Simulation summary

With r²SCAN+rVV10, we obtain for BaLa₂In₂Se₇ (Pbam) a modulus of rigidity (G) of 28.0 GPa, a tensile modulus of 71.4 GPa, a Poisson's ratio (μ) of 0.27, a crystal density of 6.01 g/cm³, a B of 52.1 GPa and an elastic anisotropy (universal index) of 0.12.
Calculations on Ti₃MoRh (Cmcm) with r2SCAN yield a modulus of rigidity (G) of 74.6 GPa, a tensile modulus of 190 GPa, a Poisson's ratio (μ) of 0.27, a crystal density of 7.34 g/cm³, a B of 138 GPa and an elastic anisotropy (universal index) of 0.46.
Calculations on Pd₅SbAs (P4/mmm) with r2SCAN yield a modulus of rigidity (G) of 26.0 GPa, a tensile modulus of 73.9 GPa, a Poisson's ratio (μ) of 0.42, a crystal density of 10.5 g/cm³, a B of 155 GPa and an elastic anisotropy (universal index) of 3.1.
With r2SCAN, we obtain for LaMgGa3 (I-4m2) a modulus of rigidity (G) of 38.1 GPa, a tensile modulus of 96.0 GPa, a Poisson's ratio (μ) of 0.26, a crystal density of 5.84 g/cm³, a B of 66.6 GPa and an elastic anisotropy (universal index) of 0.13.
Calculations on ScMg₄Ag (P4/mmm) with r2SCAN yield a modulus of rigidity (G) of 27.4 GPa, a tensile modulus of 69.4 GPa, a Poisson's ratio (μ) of 0.27, a crystal density of 3.26 g/cm³, a B of 49.2 GPa and an elastic anisotropy (universal index) of 3.2.
With r2SCAN, we obtain for uranium nitride chloride (P4/nmm) a modulus of rigidity (G) of 47.6 GPa, a tensile modulus of 120 GPa, a Poisson's ratio (μ) of 0.26, a crystal density of 8.77 g/cm³, a B of 79.2 GPa and an elastic anisotropy (universal index) of 1.2.
With r²SCAN+rVV10, we obtain for IrTeSe (P3m1) a modulus of rigidity (G) of 25.8 GPa, a tensile modulus of 68.7 GPa, a Poisson's ratio (μ) of 0.33, a crystal density of 10 g/cm³, a B of 61.8 GPa and an elastic anisotropy (universal index) of 0.60.
Calculations on Tl₃Cu₃Ta₂S₈ (C2) with r²SCAN+rVV10 yield a modulus of rigidity (G) of 12.5 GPa, a tensile modulus of 32.2 GPa, a Poisson's ratio (μ) of 0.29, a crystal density of 6.19 g/cm³, a B of 23.6 GPa and an elastic anisotropy (universal index) of 1.9.
With r2SCAN, we obtain for Ti2VRh5 (Pbam) a modulus of rigidity (G) of 78.1 GPa, a tensile modulus of 211 GPa, a Poisson's ratio (μ) of 0.35, a crystal density of 9.75 g/cm³, a B of 236 GPa and an elastic anisotropy (universal index) of 0.55.
Calculations on Sr₃PdGa₁₀O₂₀ (C2/m) with r2SCAN yield a modulus of rigidity (G) of 51.1 GPa, a tensile modulus of 133 GPa, a Poisson's ratio (μ) of 0.30, a crystal density of 5.24 g/cm³, a B of 106 GPa and an elastic anisotropy (universal index) of 0.43.
With r2SCAN, we obtain for PtAlSn (F-43m) a modulus of rigidity (G) of 38.0 GPa, a tensile modulus of 104 GPa, a Poisson's ratio (μ) of 0.37, a crystal density of 9.65 g/cm³, a B of 133 GPa and an elastic anisotropy (universal index) of 0.05.
Calculations on barium borophosphate (P3₁21) with r2SCAN yield a modulus of rigidity (G) of 46.7 GPa, a tensile modulus of 119 GPa, a Poisson's ratio (μ) of 0.28, a crystal density of 4.18 g/cm³, a B of 87.9 GPa and an elastic anisotropy (universal index) of 0.64.
Calculations on CeNiGe₂ (Cmcm) with r2SCAN yield a modulus of rigidity (G) of 56.3 GPa, a tensile modulus of 141 GPa, a Poisson's ratio (μ) of 0.26, a crystal density of 7.65 g/cm³, a B of 96.0 GPa and an elastic anisotropy (universal index) of 0.13.
Calculations on Mn₃FeGe₂ (Ibam) with r2SCAN yield a modulus of rigidity (G) of 30.0 GPa, a tensile modulus of 81.3 GPa, a Poisson's ratio (μ) of 0.36, a crystal density of 6.95 g/cm³, a B of 93.2 GPa and an elastic anisotropy (universal index) of 9.1.
Calculations on Nb₂CrFe (Fm3̄m) with r2SCAN yield a modulus of rigidity (G) of 82.1 GPa, a tensile modulus of 216 GPa, a Poisson's ratio (μ) of 0.32, a crystal density of 8.42 g/cm³, a B of 198 GPa and an elastic anisotropy (universal index) of 0.57.
With r2SCAN, we obtain for Sc2Co2Si (C2/c) a modulus of rigidity (G) of 52.2 GPa, a tensile modulus of 137 GPa, a Poisson's ratio (μ) of 0.32, a crystal density of 5.16 g/cm³, a B of 123 GPa and an elastic anisotropy (universal index) of 0.41.
Calculations on La₃Pd₇Sb₄ (C2/m) with r2SCAN yield a modulus of rigidity (G) of 34.4 GPa, a tensile modulus of 93.1 GPa, a Poisson's ratio (μ) of 0.35, a crystal density of 9.11 g/cm³, a B of 105 GPa and an elastic anisotropy (universal index) of 0.35.
Calculations on Na₃PaS₄ (Cmmm) with r2SCAN yield a modulus of rigidity (G) of 23.0 GPa, a tensile modulus of 57.5 GPa, a Poisson's ratio (μ) of 0.25, a crystal density of 3.88 g/cm³, a B of 37.5 GPa and an elastic anisotropy (universal index) of 0.26.
With r2SCAN, we obtain for La2YRhO6 (P21/c) a modulus of rigidity (G) of 62.2 GPa, a tensile modulus of 166 GPa, a Poisson's ratio (μ) of 0.34, a crystal density of 6.82 g/cm³, a B of 169 GPa and an elastic anisotropy (universal index) of 0.69.
With r2SCAN, we obtain for GdNb2O6 (P-1) a modulus of rigidity (G) of 55.7 GPa, a tensile modulus of 145 GPa, a Poisson's ratio (μ) of 0.31, a crystal density of 5.87 g/cm³, a B of 123 GPa and an elastic anisotropy (universal index) of 0.92.
Calculations on YGa2 (I41/amd) with r2SCAN yield a modulus of rigidity (G) of 56.5 GPa, a tensile modulus of 138 GPa, a Poisson's ratio (μ) of 0.22, a crystal density of 6.06 g/cm³, a B of 83.1 GPa and an elastic anisotropy (universal index) of 0.18.
Calculations on La₄RhGa₁₂ (Im3̄m) with r2SCAN yield a modulus of rigidity (G) of 51.5 GPa, a tensile modulus of 126 GPa, a Poisson's ratio (μ) of 0.23, a crystal density of 7.10 g/cm³, a B of 76.5 GPa and an elastic anisotropy (universal index) of 0.01.
With r2SCAN, we obtain for YMgCuP₂ (P3m1) a modulus of rigidity (G) of 50.0 GPa, a tensile modulus of 123 GPa, a Poisson's ratio (μ) of 0.23, a crystal density of 4.19 g/cm³, a B of 72.0 GPa and an elastic anisotropy (universal index) of 0.61.
With r2SCAN, we obtain for Ni₅CuAl₆ (Cmmm) a modulus of rigidity (G) of 82.5 GPa, a tensile modulus of 213 GPa, a Poisson's ratio (μ) of 0.29, a crystal density of 6.03 g/cm³, a B of 170 GPa and an elastic anisotropy (universal index) of 1.8.
With r2SCAN, we obtain for WRu₃ (Pmmn) a modulus of rigidity (G) of 173 GPa, a tensile modulus of 442 GPa, a Poisson's ratio (μ) of 0.28, a crystal density of 14.4 g/cm³, a B of 333 GPa and an elastic anisotropy (universal index) of 0.03.
With r2SCAN, we obtain for Y₄Rh₃Zn (P4/mmm) a modulus of rigidity (G) of 33.0 GPa, a tensile modulus of 89.2 GPa, a Poisson's ratio (μ) of 0.35, a crystal density of 7.37 g/cm³, a B of 100 GPa and an elastic anisotropy (universal index) of 0.13.
With r²SCAN+rVV10, we obtain for Na₂SnBr₆ (P3̄1m) a modulus of rigidity (G) of 5.2 GPa, a tensile modulus of 13.6 GPa, a Poisson's ratio (μ) of 0.30, a crystal density of 3.85 g/cm³, a B of 10.9 GPa and an elastic anisotropy (universal index) of 4.8.
With r2SCAN, we obtain for La6MgZn (I4/mmm) a modulus of rigidity (G) of 19.4 GPa, a tensile modulus of 48.2 GPa, a Poisson's ratio (μ) of 0.24, a crystal density of 5.67 g/cm³, a B of 31.1 GPa and an elastic anisotropy (universal index) of 1.6.
Calculations on Sc₂Nb₃Si₄ (Pnma) with r2SCAN yield a modulus of rigidity (G) of 104 GPa, a tensile modulus of 254 GPa, a Poisson's ratio (μ) of 0.23, a crystal density of 5.28 g/cm³, a B of 155 GPa and an elastic anisotropy (universal index) of 0.07.
With r2SCAN, we obtain for NaLa₂OsO₆ (P2₁/c) a modulus of rigidity (G) of 54.6 GPa, a tensile modulus of 142 GPa, a Poisson's ratio (μ) of 0.30, a crystal density of 7.24 g/cm³, a B of 116 GPa and an elastic anisotropy (universal index) of 0.30.
With r2SCAN, we obtain for Ca₄IrZn (C2/c) a modulus of rigidity (G) of 12.1 GPa, a tensile modulus of 32.1 GPa, a Poisson's ratio (μ) of 0.32, a crystal density of 4.00 g/cm³, a B of 29.6 GPa and an elastic anisotropy (universal index) of 2.8.
With r2SCAN, we obtain for Ti₃Zn₂In (P4/mmm) a modulus of rigidity (G) of 67.0 GPa, a tensile modulus of 167 GPa, a Poisson's ratio (μ) of 0.25, a crystal density of 6.46 g/cm³, a B of 109 GPa and an elastic anisotropy (universal index) of 0.63.